Calculated properties

[rev-vdW-DF2] FeSnPb2O6 (R3, rhombohedral) (remark: doubtful: it includes the strain energy of another functional's geometry): energy relative to the composition-weighted average of FePbO3 and SnPbO3 in their R-3 forms = 38.14 meV atom⁻¹